Relaxed structures from a DFT study of interstitial H in amorphous In-Zn oxide (In:Zn = 1:1)

They can include metastable forms and reference structures, such as a clean host or a free molecule. Learned potentials proposed many of the starting structures, and made any amorphous part.

A periodic cell (HIn36O90Zn36, charge +1), relaxed in r2SCAN:
163
Lattice="12.7562 0 0 0 12.7562 0 0 0 12.7562" pbc="T T T"
O 0.452 7.164 0.129
In 4.754 7.668 0.201
O 10.937 12.341 0.287
In 9.001 0.845 0.362
O 2.115 3.946 0.55
O 6.859 1.74 0.571
O 6.965 7.411 0.623
O 3.969 11.177 0.681
O 3.495 1.137 0.828
In 5.513 0.013 0.917
Zn 4.098 4.49 0.931
O 10.207 6.229 0.997
In 10.786 4.21 1.106
In 11.118 10.349 1.101
In 2.087 12.276 1.073
O 9.207 9.503 1.239
O 0.59 10.535 1.198
O 6.698 10.958 1.165
O 10.396 2.154 1.276
O 3.758 6.26 1.397
Zn 11.816 0.795 1.532
O 7.514 4.954 1.75
O 0.839 1.338 1.884
Zn 6.737 3.183 1.899
O 5.111 8.382 2.18
Zn 5.092 10.286 2.188
O 8.656 0.212 2.251
In 0.229 6.812 2.297
O 4.833 3.451 2.441
O 12.587 4.728 2.403
O 11.802 8.52 2.397
In 1.498 3.429 2.462
In 8.287 10.965 2.614
Zn 3.924 1.766 2.68
In 6.945 7.274 2.742
O 1.866 8.013 2.771
O 5.073 0.267 3.045
In 0.949 9.805 3.125
O 10.395 10.637 3.236
O 10.162 3.827 3.321
In 3.742 7.312 3.34
O 2.025 11.735 3.271
In 9.693 1.689 3.38
Zn 8.555 4.906 3.401
In 9.935 8.554 3.438
O 7.572 2.389 3.542
O 11.491 0.442 3.574
O 7.694 9.14 3.567
O 8.887 6.794 3.689
O 2.45 2.047 3.926
Zn 6.719 0.609 3.961
In 0.791 0.705 4.023
O 2.442 4.817 3.999
O 5.492 6.179 4.012
Zn 4.485 4.451 4.052
O 4.871 10.312 4.095
Zn 3.809 11.85 4.314
In 11.745 4.567 4.452
O 7.662 11.781 4.531
O 12.707 6.441 4.595
Zn 11.294 11.489 4.697
O 0.092 2.801 5.007
O 0.017 9.707 4.953
In 6.64 9.937 5.237
O 7.879 4.97 5.299
Zn 1.787 6.353 5.366
O 3.221 7.606 5.401
O 9.47 1.605 5.549
In 7.692 2.934 5.571
O 10.273 8.318 5.64
In 2.128 3.346 5.665
O 4.357 3.473 5.815
Zn 6.289 6.097 5.797
Zn 8.968 6.784 5.818
Zn 12.178 7.968 5.754
O 0.526 12.381 5.855
O 6.667 1.136 6.011
O 3.67 12.753 6.04
O 7.233 7.835 6.059
Zn 11.261 2.258 6.2
Zn 1.177 10.45 6.23
Zn 4.767 1.6 6.271
O 10.79 4.196 6.332
In 8.548 12.505 6.375
O 10.504 11.514 6.463
O 2.154 5.146 6.908
Zn 3.861 8.68 6.879
O 5.375 9.975 6.937
O 8.064 10.5 6.869
Zn 1.984 0.357 6.953
H 7.191 7.924 7.045
Zn 9.806 9.658 7.015
Zn 4.041 4.985 7.262
O 2.731 10.328 7.27
O 2.048 2.263 7.498
O 12.731 6.976 7.495
O 7.484 3.341 7.615
Zn 11.474 5.507 7.617
O 5.669 5.91 7.603
Zn 9.221 4.224 7.681
O 9.538 6.15 7.707
O 11.548 1.339 7.836
O 0.044 10.036 7.926
In 4.411 11.615 7.918
In 11.997 11.983 7.883
O 4.888 1.001 8.245
Zn 6.774 1.594 8.327
Zn 6.9 9.972 8.287
O 8.317 0.369 8.49
Zn 1.269 5.389 8.596
O 7.399 8.216 8.728
O 1.106 12.704 8.697
O 4.01 8.07 8.785
Zn 3.573 2.244 8.918
O 12.535 4.182 8.852
O 10.199 9.059 8.919
In 0.483 2.125 9.024
O 4.272 4.037 9.006
In 6.379 4.482 9.007
In 12.133 8.278 9.017
Zn 1.756 10.293 8.985
In 10.117 1.193 9.439
O 9.683 3.33 9.369
O 5.942 11.157 9.411
In 9.062 7.197 9.503
In 5.816 7.462 9.742
O 3.248 11.285 9.843
O 11.068 12 9.845
O 6.667 2.668 10.101
O 11.178 6.555 10.153
O 1.064 8.801 10.167
O 7.339 5.856 10.264
Zn 2.132 0.003 10.418
O 2.292 1.971 10.397
O 1.958 5.643 10.425
In 2.8 7.596 10.364
In 7.395 12.287 10.383
In 11.205 4.18 10.549
Zn 10.249 10.336 10.503
O 11.835 1.875 10.629
Zn 3.767 4.738 10.739
Zn 8.346 3.096 10.89
O 8.745 1.068 11.119
O 4.535 6.503 11.143
O 8.523 10.775 11.231
Zn 12.081 0.024 11.443
In 4.574 10.716 11.357
O 5.634 0.005 11.544
O 5.814 9.013 11.496
O 9.035 7.69 11.571
Zn 5.742 2.08 11.691
O 11.557 9.396 11.916
O 1.123 12.205 11.932
O 4.47 3.495 12.03
O 9.343 4.206 12.035
O 3.07 8.888 12.035
In 11.104 7.278 12.193
Zn 2.767 2.386 12.255
O 12.144 4.551 12.285
Zn 1.123 5.332 12.268
In 0.988 9.232 12.319
In 7.75 9.275 12.491
In 8.271 5.92 12.689

A periodic cell (HIn36O90Zn36, charge +1), relaxed in HSE06:
163
Lattice="12.7562 0 0 0 12.7562 0 0 0 12.7562" pbc="T T T"
O 0.419 7.128 0.146
In 4.753 7.671 0.204
O 10.935 12.334 0.301
In 9.003 0.865 0.366
O 6.859 1.732 0.571
O 2.113 3.939 0.573
O 6.974 7.414 0.647
O 3.979 11.18 0.657
O 3.494 1.122 0.827
In 5.512 0.019 0.913
Zn 4.088 4.482 0.939
O 10.238 6.214 0.991
In 10.803 4.202 1.096
In 11.119 10.34 1.095
In 2.098 12.262 1.067
O 9.201 9.531 1.233
O 0.594 10.495 1.177
O 6.706 10.989 1.183
O 10.393 2.164 1.278
O 3.787 6.262 1.401
Zn 11.804 0.793 1.55
O 7.542 4.922 1.738
O 0.829 1.342 1.9
Zn 6.739 3.172 1.909
O 8.688 0.222 2.246
O 5.095 8.397 2.176
Zn 5.111 10.3 2.189
In 0.196 6.806 2.311
O 4.835 3.445 2.442
O 12.584 4.725 2.405
O 11.779 8.51 2.408
In 1.478 3.419 2.469
In 8.298 10.988 2.614
Zn 3.917 1.764 2.672
In 6.925 7.327 2.759
O 1.843 7.993 2.764
O 5.08 0.276 3.038
In 0.941 9.789 3.11
O 10.399 10.638 3.231
O 2.016 11.72 3.243
O 10.171 3.831 3.325
In 3.731 7.318 3.322
In 9.693 1.702 3.382
Zn 8.569 4.929 3.392
In 9.92 8.573 3.447
O 11.491 0.459 3.59
O 7.585 2.388 3.553
O 7.69 9.177 3.573
O 8.849 6.829 3.663
O 2.438 2.042 3.921
Zn 6.72 0.616 3.97
In 0.796 0.695 4.008
Zn 4.467 4.456 4.04
O 2.428 4.798 3.998
O 5.486 6.192 3.992
O 4.897 10.34 4.096
Zn 3.807 11.856 4.309
In 11.749 4.552 4.456
O 7.684 11.801 4.537
O 12.696 6.422 4.595
Zn 11.286 11.503 4.698
O 0.045 9.694 4.942
O 0.096 2.807 5.006
In 6.647 9.973 5.24
O 7.898 4.969 5.292
Zn 1.796 6.337 5.354
O 3.214 7.615 5.375
O 9.472 1.607 5.547
In 7.713 2.937 5.568
O 10.267 8.32 5.629
In 2.12 3.338 5.659
Zn 12.173 7.963 5.74
O 4.332 3.456 5.8
Zn 6.301 6.104 5.77
Zn 8.962 6.791 5.824
O 0.534 12.384 5.837
O 6.675 1.154 6.015
O 3.665 12.74 6.049
O 7.233 7.845 6.061
Zn 11.267 2.256 6.207
Zn 1.165 10.459 6.245
Zn 4.767 1.586 6.273
O 10.803 4.197 6.336
In 8.557 12.515 6.381
O 10.51 11.522 6.474
O 2.14 5.134 6.903
Zn 3.862 8.681 6.877
O 5.374 9.992 6.929
O 8.066 10.518 6.866
Zn 1.973 0.364 6.95
H 7.181 7.928 7.041
Zn 9.803 9.663 7.015
Zn 4.031 4.955 7.244
O 2.73 10.326 7.287
O 2.031 2.265 7.494
O 12.72 6.989 7.497
O 7.497 3.343 7.603
Zn 11.48 5.51 7.624
O 5.656 5.884 7.555
Zn 9.232 4.227 7.686
O 9.544 6.151 7.718
O 11.547 1.33 7.844
O 0.038 10.047 7.942
In 4.406 11.61 7.925
In 11.993 11.983 7.902
O 4.882 0.996 8.243
Zn 6.775 1.599 8.325
Zn 6.893 9.976 8.277
O 8.321 0.371 8.499
Zn 1.278 5.369 8.605
O 7.396 8.227 8.741
O 1.098 12.704 8.699
O 4.026 8.055 8.792
Zn 3.564 2.248 8.913
O 12.538 4.177 8.867
O 10.208 9.044 8.922
In 0.479 2.117 9.029
O 4.278 4.038 9.003
In 6.374 4.486 8.964
In 12.137 8.275 9.018
Zn 1.759 10.284 8.997
In 10.117 1.191 9.445
O 9.698 3.323 9.37
O 5.947 11.173 9.409
In 9.05 7.191 9.504
In 5.826 7.464 9.753
O 11.059 12.001 9.849
O 3.252 11.282 9.864
O 6.669 2.689 10.092
O 7.324 5.858 10.197
O 11.172 6.556 10.161
O 1.063 8.782 10.175
Zn 2.125 0.003 10.421
O 2.286 1.975 10.388
O 1.976 5.655 10.429
In 2.817 7.597 10.364
In 7.406 12.281 10.387
In 11.205 4.172 10.548
Zn 10.243 10.33 10.496
O 11.828 1.871 10.615
Zn 3.794 4.747 10.736
Zn 8.352 3.114 10.873
O 8.746 1.064 11.129
O 4.553 6.515 11.147
O 8.506 10.748 11.211
In 4.603 10.74 11.352
Zn 12.07 0.035 11.456
O 5.81 9.027 11.522
O 5.658 12.755 11.548
O 9.017 7.663 11.577
Zn 5.758 2.093 11.688
O 11.556 9.371 11.93
O 4.456 3.486 12.029
O 9.341 4.23 12.025
O 1.122 12.291 11.963
O 3.048 8.84 12.055
In 11.088 7.274 12.181
Zn 2.757 2.381 12.261
O 12.152 4.493 12.275
Zn 1.115 5.311 12.264
In 0.981 9.151 12.342
In 7.754 9.267 12.494
In 8.296 5.923 12.748

A periodic cell (HIn36O90Zn36, charge +1), relaxed in r2SCAN:
163
Lattice="12.7562 0 0 0 12.7562 0 0 0 12.7562" pbc="T T T"
O 0.457 7.161 0.144
In 4.704 7.661 0.244
In 9.021 0.859 0.342
O 10.948 12.335 0.278
O 6.875 1.672 0.554
O 2.104 3.868 0.56
O 6.925 7.399 0.641
O 3.954 11.128 0.702
O 3.512 1.094 0.817
Zn 4.094 4.434 0.945
In 5.508 12.719 0.934
O 10.209 6.236 1.008
In 10.785 4.212 1.117
In 11.112 10.333 1.078
In 2.08 12.266 1.074
O 9.197 9.47 1.223
O 0.596 10.524 1.169
O 6.662 10.892 1.174
O 10.42 2.151 1.273
O 3.654 6.199 1.335
Zn 11.831 0.777 1.541
O 7.54 4.88 1.711
O 0.852 1.316 1.902
Zn 6.772 3.119 1.862
O 8.675 0.208 2.226
Zn 5.063 10.199 2.223
In 0.205 6.817 2.316
O 4.974 8.286 2.259
O 4.879 3.383 2.387
O 12.601 4.723 2.396
O 11.788 8.53 2.401
In 1.527 3.434 2.506
In 8.268 10.972 2.592
Zn 3.915 1.734 2.674
In 6.859 7.297 2.766
O 1.847 7.998 2.813
O 5.075 0.242 3.055
In 0.965 9.812 3.103
O 10.365 10.638 3.188
O 10.171 3.826 3.32
In 9.858 8.543 3.33
O 2.026 11.729 3.275
In 9.703 1.679 3.377
Zn 8.552 4.901 3.374
In 3.597 7.032 3.384
O 7.576 2.358 3.545
O 7.641 9.154 3.535
O 11.503 0.438 3.587
O 8.807 6.796 3.649
O 2.475 2.046 3.941
O 2.559 4.832 3.925
Zn 6.719 0.589 3.969
In 0.801 0.732 4.047
Zn 4.602 4.312 4.045
O 5.482 6.101 3.985
O 4.88 10.313 4.131
Zn 3.8 11.84 4.307
In 11.765 4.56 4.451
O 7.681 11.771 4.52
O 12.673 6.463 4.575
Zn 11.272 11.461 4.657
O 12.753 9.79 4.923
O 0.164 2.843 5.012
In 6.644 9.937 5.249
O 7.922 4.944 5.286
O 9.502 1.61 5.545
O 3.187 7.471 5.508
In 7.702 2.91 5.568
Zn 12.041 8.065 5.609
O 10.161 8.377 5.553
O 4.449 3.349 5.724
In 2.279 3.46 5.674
Zn 6.3 6.019 5.742
Zn 1.516 6.583 5.773
Zn 8.944 6.795 5.794
O 0.554 12.414 5.883
O 6.712 1.086 6.04
O 7.189 7.824 6.018
O 3.681 12.699 6.066
Zn 4.792 1.543 6.24
Zn 11.305 2.27 6.188
Zn 1.174 10.484 6.232
O 10.845 4.2 6.348
O 10.506 11.506 6.442
In 8.561 12.506 6.366
Zn 3.854 8.72 6.812
Zn 2.005 0.422 6.947
O 8.043 10.506 6.871
O 2.161 5.195 7.024
H 7.11 7.885 6.998
Zn 9.783 9.665 7.004
O 5.364 9.943 6.973
O 12.692 7.085 7.279
O 2.721 10.288 7.291
O 2.043 2.323 7.485
O 7.532 3.312 7.604
Zn 11.561 5.526 7.61
Zn 3.91 5.799 7.574
O 5.792 5.932 7.562
Zn 9.255 4.244 7.655
O 9.579 6.169 7.665
O 11.547 1.342 7.834
O 0.044 10.066 7.926
In 4.404 11.622 7.928
In 11.996 12 7.86
O 4.867 1.034 8.248
Zn 6.779 1.561 8.306
Zn 6.904 9.963 8.302
O 8.327 0.343 8.493
O 3.924 7.637 8.638
O 1.125 12.712 8.692
Zn 3.59 2.376 8.841
Zn 1.462 5.041 8.793
O 7.39 8.217 8.766
O 12.541 4.159 8.861
In 6.33 4.438 8.913
In 12.147 8.265 8.933
O 10.203 9.051 8.887
In 0.484 2.08 9.026
O 4.191 4.216 8.989
Zn 1.726 10.313 8.999
In 10.107 1.191 9.435
O 9.688 3.33 9.352
O 5.94 11.165 9.402
In 9.072 7.171 9.474
In 5.854 7.399 9.786
O 3.248 11.256 9.849
O 11.075 12.002 9.837
O 6.63 2.658 10.069
O 11.207 6.565 10.08
O 1.068 8.757 10.131
O 7.333 5.787 10.207
Zn 2.181 0.028 10.403
O 2.325 1.997 10.36
In 2.785 7.543 10.373
In 7.408 12.266 10.385
Zn 10.263 10.319 10.478
O 11.832 1.88 10.635
In 11.203 4.137 10.557
O 1.999 5.575 10.552
Zn 8.311 3.141 10.839
Zn 3.85 4.72 10.825
O 8.73 1.08 11.103
O 4.548 6.516 11.178
O 8.531 10.742 11.223
Zn 12.091 0.014 11.436
In 4.57 10.709 11.381
O 5.797 8.993 11.483
O 9.029 7.631 11.556
O 5.638 12.712 11.557
Zn 5.764 2.024 11.681
O 11.552 9.364 11.901
O 1.146 12.246 11.913
O 9.343 4.196 12.019
O 3.057 8.871 12.006
O 4.498 3.431 12.056
Zn 2.774 2.343 12.245
In 11.127 7.212 12.153
O 12.105 4.652 12.275
In 0.972 9.204 12.297
Zn 1.145 5.306 12.367
In 7.741 9.239 12.476
In 8.272 5.907 12.718

A periodic cell (HIn36O90Zn36, charge +1), relaxed in HSE06:
163
Lattice="12.7562 0 0 0 12.7562 0 0 0 12.7562" pbc="T T T"
In 8.316 5.901 0.022
O 0.419 7.127 0.144
In 4.777 7.683 0.173
O 10.946 12.323 0.297
In 9.009 0.861 0.363
O 6.859 1.709 0.567
O 2.113 3.922 0.579
O 6.978 7.39 0.647
O 3.958 11.169 0.689
O 3.502 1.12 0.827
In 5.504 0.007 0.932
Zn 4.093 4.469 0.93
O 10.259 6.202 0.999
In 10.815 4.184 1.107
In 11.113 10.327 1.088
In 2.09 12.272 1.079
O 9.19 9.52 1.214
O 0.595 10.486 1.17
O 6.686 10.984 1.207
O 10.402 2.15 1.281
O 3.776 6.262 1.33
Zn 11.811 0.775 1.556
O 7.569 4.89 1.746
O 0.835 1.326 1.907
Zn 6.752 3.148 1.899
O 8.701 0.207 2.241
O 5.083 8.372 2.174
Zn 5.102 10.275 2.211
In 0.176 6.8 2.305
O 4.85 3.435 2.406
O 12.598 4.714 2.409
O 11.774 8.508 2.407
In 1.5 3.42 2.488
In 8.294 10.971 2.602
Zn 3.927 1.763 2.682
In 6.925 7.325 2.759
O 1.834 7.968 2.778
O 5.069 0.261 3.058
In 0.948 9.78 3.105
O 10.397 10.627 3.22
O 10.185 3.814 3.328
In 3.721 7.237 3.281
O 2.008 11.713 3.256
In 9.698 1.686 3.385
Zn 8.582 4.913 3.405
In 9.918 8.565 3.451
O 11.5 0.453 3.598
O 7.578 2.351 3.551
O 7.692 9.161 3.572
O 8.852 6.814 3.669
O 2.444 2.053 3.916
Zn 6.725 0.576 3.968
In 0.799 0.719 4.031
Zn 4.541 4.4 4.048
O 2.475 4.822 3.992
O 5.505 6.163 3.965
O 4.894 10.318 4.124
Zn 3.793 11.836 4.305
In 11.772 4.526 4.464
O 7.694 11.768 4.529
O 12.685 6.415 4.592
Zn 11.281 11.496 4.686
O 0.056 9.681 4.942
O 0.148 2.818 5.035
O 7.897 4.934 5.294
Zn 1.779 6.324 5.321
In 6.647 9.952 5.252
O 3.251 7.545 5.358
O 9.485 1.595 5.544
In 7.694 2.898 5.559
O 10.264 8.315 5.627
O 4.415 3.336 5.691
In 2.258 3.384 5.694
Zn 6.302 6.061 5.744
Zn 12.17 7.957 5.74
Zn 8.96 6.782 5.819
O 0.535 12.383 5.851
O 6.708 1.08 6.034
O 7.223 7.83 6.043
O 3.66 12.688 6.066
Zn 4.784 1.531 6.235
Zn 11.287 2.254 6.207
O 10.802 4.187 6.334
Zn 1.156 10.464 6.254
In 8.56 12.498 6.376
O 10.507 11.508 6.464
Zn 3.828 8.717 6.782
O 2.155 5.194 6.932
O 8.056 10.498 6.868
Zn 1.975 0.381 6.952
H 7.159 7.908 7.018
Zn 9.801 9.653 7.016
O 5.359 9.95 6.963
O 2.715 10.288 7.314
O 2.023 2.277 7.489
O 12.698 6.985 7.501
O 7.513 3.28 7.588
Zn 11.462 5.504 7.619
Zn 3.879 5.692 7.594
O 5.765 5.924 7.576
Zn 9.222 4.211 7.674
O 9.529 6.139 7.704
O 11.553 1.329 7.849
O 0.013 10.05 7.939
In 4.397 11.613 7.932
In 11.986 11.991 7.891
O 4.852 1.022 8.234
Zn 6.769 1.528 8.3
Zn 6.899 9.979 8.302
O 8.336 0.339 8.504
Zn 1.228 5.369 8.624
O 3.874 7.609 8.58
O 1.112 12.681 8.702
Zn 3.564 2.356 8.844
O 7.379 8.232 8.779
O 12.517 4.163 8.87
In 6.333 4.385 8.897
O 10.189 9.03 8.922
In 0.484 2.114 9.035
O 4.224 4.174 8.973
In 12.122 8.274 9.017
Zn 1.706 10.341 9.011
In 10.113 1.184 9.45
O 9.688 3.312 9.366
O 5.947 11.201 9.389
In 9.037 7.157 9.5
In 5.82 7.291 9.605
O 11.067 11.997 9.848
O 3.257 11.264 9.869
O 6.644 2.635 10.073
O 7.325 5.766 10.118
O 11.168 6.546 10.151
O 1.058 8.788 10.162
In 2.795 7.588 10.349
Zn 2.166 0.029 10.417
O 2.308 1.997 10.363
In 7.404 12.277 10.402
O 1.954 5.65 10.451
Zn 10.24 10.329 10.485
O 11.83 1.866 10.618
In 11.191 4.15 10.556
Zn 8.322 3.127 10.848
Zn 3.783 4.753 10.762
O 8.741 1.063 11.129
O 4.56 6.543 11.1
O 8.506 10.738 11.207
In 4.589 10.744 11.389
Zn 12.084 0.026 11.453
O 5.801 9.051 11.538
O 9.008 7.619 11.573
O 5.647 12.731 11.564
Zn 5.747 2.067 11.688
O 11.551 9.356 11.92
O 4.462 3.479 12.018
O 9.334 4.21 12.022
O 3.047 8.847 12.014
O 1.146 12.307 11.952
In 11.091 7.254 12.17
Zn 2.759 2.373 12.255
O 12.144 4.496 12.277
Zn 1.114 5.299 12.281
In 0.978 9.149 12.333
In 7.751 9.24 12.468

A periodic cell (HIn36O90Zn36, charge +1), relaxed in r2SCAN:
163
Lattice="12.7562 0 0 0 12.7562 0 0 0 12.7562" pbc="T T T"
In 8.385 5.951 0.18
O 0.484 7.176 0.164
In 4.737 7.659 0.209
In 8.999 0.937 0.323
O 10.942 12.324 0.288
O 6.863 1.673 0.58
O 2.121 3.843 0.562
O 6.946 7.398 0.696
O 3.939 11.112 0.706
O 3.504 1.073 0.844
Zn 4.114 4.401 0.949
In 5.492 12.714 0.929
In 10.845 4.199 1.128
O 10.341 6.265 1.109
In 11.112 10.322 1.069
In 2.071 12.246 1.086
O 9.191 9.453 1.215
O 0.61 10.499 1.177
O 6.64 10.892 1.193
O 10.443 2.161 1.265
O 3.664 6.182 1.259
Zn 11.825 0.749 1.548
O 7.552 4.872 1.796
O 0.849 1.299 1.914
Zn 6.781 3.111 1.881
O 8.686 0.229 2.201
Zn 5.043 10.185 2.236
In 0.13 6.813 2.31
O 4.927 8.266 2.258
O 4.889 3.367 2.402
O 12.624 4.694 2.41
O 11.785 8.565 2.421
In 1.548 3.417 2.505
In 8.264 10.995 2.567
Zn 3.924 1.716 2.69
In 6.817 7.334 2.816
O 1.802 7.936 2.916
O 5.074 0.221 3.069
In 0.963 9.792 3.109
O 10.343 10.655 3.171
O 10.181 3.814 3.334
In 3.56 6.939 3.331
In 9.834 8.562 3.315
O 2.019 11.716 3.296
In 9.709 1.669 3.378
Zn 8.584 4.909 3.435
O 7.622 9.18 3.532
O 11.499 0.432 3.588
O 7.58 2.347 3.556
O 8.779 6.816 3.663
O 2.605 4.834 3.896
Zn 6.716 0.581 3.976
O 2.484 2.048 3.952
O 5.461 6.098 3.999
In 0.795 0.734 4.057
Zn 4.633 4.279 4.067
O 4.858 10.289 4.157
Zn 3.793 11.836 4.323
In 11.773 4.532 4.472
O 7.704 11.775 4.517
O 12.602 6.466 4.552
Zn 11.25 11.457 4.653
O 12.73 9.809 4.918
O 0.176 2.824 5.028
O 7.949 4.942 5.337
In 6.655 9.969 5.252
O 9.516 1.607 5.547
O 10.13 8.436 5.53
In 7.719 2.885 5.569
O 3.19 7.403 5.609
Zn 11.995 8.09 5.588
O 4.479 3.339 5.749
In 2.299 3.447 5.686
Zn 6.342 6.026 5.73
Zn 1.411 6.599 5.774
Zn 8.973 6.836 5.808
O 0.527 12.448 5.899
O 6.72 1.065 6.039
O 7.189 7.831 6.019
O 3.682 12.711 6.08
Zn 11.31 2.259 6.219
Zn 1.115 10.528 6.24
Zn 4.813 1.528 6.253
O 10.884 4.193 6.385
O 10.503 11.509 6.449
In 8.566 12.509 6.379
Zn 3.826 8.856 6.718
O 8.036 10.508 6.89
Zn 1.995 0.413 6.958
O 2.116 5.181 6.955
H 7.126 7.903 6.998
Zn 9.781 9.679 7.026
O 5.368 9.981 6.974
Zn 3.777 6.171 7.217
O 12.675 7.118 7.225
O 2.695 10.354 7.264
O 2.042 2.31 7.505
O 5.638 5.966 7.5
O 7.524 3.316 7.584
Zn 9.231 4.316 7.623
O 9.643 6.213 7.631
Zn 11.674 5.478 7.651
O 11.5 1.355 7.885
O 0.03 10.086 7.94
In 11.954 12.017 7.903
In 4.413 11.642 7.954
O 4.901 1.03 8.266
Zn 6.904 9.947 8.323
Zn 6.821 1.556 8.358
O 8.338 0.339 8.492
O 3.889 7.725 8.609
In 6.071 4.345 8.693
O 1.101 12.712 8.704
Zn 1.787 4.796 8.822
O 7.398 8.191 8.764
Zn 3.565 2.269 8.898
O 12.689 4.169 8.903
In 12.155 8.255 8.91
O 10.207 9.036 8.89
In 0.462 2.059 9.044
O 3.97 4.165 9.01
Zn 1.732 10.292 8.991
O 9.712 3.426 9.338
O 5.939 11.146 9.419
In 10.044 1.263 9.503
In 9.088 7.137 9.461
In 5.832 7.284 9.625
O 3.248 11.244 9.847
O 7.347 5.601 9.921
O 11.046 12.021 9.863
O 6.619 2.741 10.028
O 11.23 6.551 10.049
O 1.072 8.741 10.116
O 2.298 1.943 10.399
In 2.792 7.517 10.361
In 7.424 12.218 10.407
Zn 2.144 12.736 10.424
In 11.269 4.147 10.545
Zn 10.287 10.308 10.479
Zn 8.179 3.761 10.606
O 2.052 5.559 10.605
O 11.81 1.904 10.669
Zn 3.9 4.707 10.881
O 8.678 1.016 11.102
O 4.62 6.505 11.121
O 8.528 10.65 11.177
Zn 12.065 0.007 11.448
In 4.58 10.69 11.383
O 5.806 8.983 11.511
O 9.033 7.53 11.566
O 5.643 12.702 11.561
Zn 5.884 2.035 11.657
O 11.555 9.337 11.897
O 1.115 12.187 11.925
O 9.345 4.29 12.029
O 3.065 8.85 11.985
O 4.54 3.389 12.073
In 11.178 7.162 12.126
Zn 2.811 2.316 12.253
O 12.116 4.732 12.273
In 0.983 9.217 12.277
Zn 1.196 5.318 12.391
In 7.743 9.201 12.462

A periodic cell (HIn36O90Zn36, charge +1), relaxed in HSE06:
163
Lattice="12.7562 0 0 0 12.7562 0 0 0 12.7562" pbc="T T T"
In 8.402 5.934 0.205
O 0.453 7.14 0.174
In 4.773 7.686 0.189
In 8.991 0.954 0.339
O 10.951 12.307 0.31
O 6.864 1.669 0.585
O 2.131 3.86 0.582
O 6.975 7.375 0.721
O 3.919 11.144 0.724
O 3.501 1.089 0.854
Zn 4.122 4.4 0.952
In 5.478 12.739 0.952
In 10.864 4.192 1.122
O 10.359 6.241 1.083
In 11.112 10.309 1.069
In 2.07 12.258 1.094
O 3.728 6.202 1.227
O 9.177 9.482 1.219
O 0.615 10.461 1.156
O 10.44 2.175 1.257
O 6.631 10.985 1.288
Zn 11.812 0.751 1.564
O 7.612 4.812 1.776
O 0.838 1.315 1.93
Zn 6.781 3.095 1.904
O 8.733 0.241 2.21
In 0.103 6.809 2.315
O 4.932 8.288 2.251
Zn 5.055 10.206 2.255
O 4.892 3.381 2.414
O 12.617 4.696 2.414
O 11.76 8.551 2.426
In 1.534 3.426 2.505
In 8.278 11.022 2.586
Zn 3.915 1.737 2.696
In 6.809 7.386 2.825
O 1.787 7.92 2.898
O 5.058 0.249 3.097
In 0.967 9.782 3.09
O 10.349 10.651 3.175
O 10.191 3.811 3.345
In 3.566 6.952 3.281
In 9.821 8.58 3.331
O 2.001 11.712 3.281
In 9.717 1.679 3.386
Zn 8.595 4.924 3.43
O 11.502 0.446 3.601
O 7.59 2.333 3.573
O 8.757 6.837 3.643
O 7.627 9.207 3.555
O 2.46 2.065 3.948
O 2.59 4.846 3.886
Zn 6.708 0.58 3.998
In 0.794 0.738 4.049
O 5.457 6.12 3.985
Zn 4.601 4.301 4.07
O 4.858 10.302 4.182
Zn 3.786 11.848 4.327
In 11.773 4.521 4.479
O 12.585 6.451 4.547
O 7.716 11.789 4.536
Zn 11.256 11.467 4.656
O 0.006 9.794 4.902
O 0.175 2.835 5.038
O 7.957 4.931 5.334
In 6.652 9.998 5.261
O 9.521 1.599 5.548
O 10.137 8.431 5.525
In 7.747 2.873 5.565
O 3.181 7.408 5.579
Zn 12.002 8.089 5.581
O 4.445 3.335 5.745
In 2.281 3.435 5.688
Zn 6.364 6.035 5.703
Zn 1.412 6.574 5.735
Zn 8.981 6.837 5.812
O 0.53 12.456 5.884
O 7.197 7.829 6.031
O 6.724 1.072 6.055
O 3.674 12.707 6.096
Zn 11.308 2.264 6.239
Zn 1.101 10.543 6.25
Zn 4.809 1.525 6.259
O 10.889 4.199 6.39
In 8.575 12.505 6.391
O 10.51 11.513 6.457
Zn 3.809 8.876 6.687
O 2.092 5.164 6.946
O 8.033 10.508 6.893
Zn 1.984 0.416 6.964
H 7.155 7.918 7.003
Zn 9.781 9.682 7.019
O 5.364 9.987 6.977
Zn 3.749 6.165 7.146
O 12.671 7.123 7.224
O 2.692 10.364 7.277
O 2.022 2.31 7.511
O 5.611 5.907 7.466
O 7.539 3.286 7.566
Zn 9.227 4.324 7.637
O 9.642 6.216 7.645
Zn 11.679 5.479 7.662
O 11.5 1.343 7.897
O 0.024 10.094 7.946
In 11.948 12.015 7.921
In 4.412 11.639 7.966
O 4.887 1.029 8.266
Zn 6.827 1.508 8.349
Zn 6.894 9.947 8.331
O 8.354 0.318 8.5
In 6.049 4.247 8.631
O 3.864 7.689 8.551
O 1.092 12.709 8.712
Zn 1.785 4.799 8.832
O 7.382 8.188 8.789
Zn 3.542 2.262 8.905
O 12.691 4.164 8.929
In 12.167 8.254 8.906
O 10.221 9.028 8.883
O 3.983 4.153 9.017
Zn 1.73 10.3 8.999
In 0.452 2.054 9.052
O 9.722 3.402 9.329
In 5.812 7.122 9.4
O 5.947 11.174 9.411
In 10.037 1.245 9.512
In 9.093 7.156 9.454
O 7.33 5.544 9.795
O 3.252 11.251 9.871
O 11.053 12.014 9.87
O 6.632 2.706 10.016
O 11.232 6.569 10.05
O 1.079 8.732 10.112
In 2.83 7.545 10.34
O 2.282 1.953 10.4
In 7.422 12.191 10.442
Zn 2.131 12.741 10.435
Zn 10.29 10.303 10.474
Zn 8.171 3.793 10.557
In 11.254 4.113 10.551
O 2.092 5.593 10.6
O 11.794 1.897 10.659
Zn 3.949 4.758 10.875
O 8.698 0.954 11.122
O 4.683 6.571 11.052
O 8.522 10.608 11.155
In 4.566 10.738 11.426
Zn 12.053 0.012 11.468
O 9.017 7.499 11.557
O 5.651 12.699 11.585
Zn 5.888 2.041 11.659
O 5.799 9.113 11.698
O 11.555 9.309 11.912
O 9.339 4.31 11.988
O 3.044 8.825 11.988
O 1.115 12.281 11.965
O 4.54 3.407 12.058
In 11.164 7.152 12.11
Zn 2.81 2.335 12.257
O 12.125 4.674 12.261
In 0.978 9.141 12.295
Zn 1.191 5.303 12.36
In 7.768 9.172 12.46
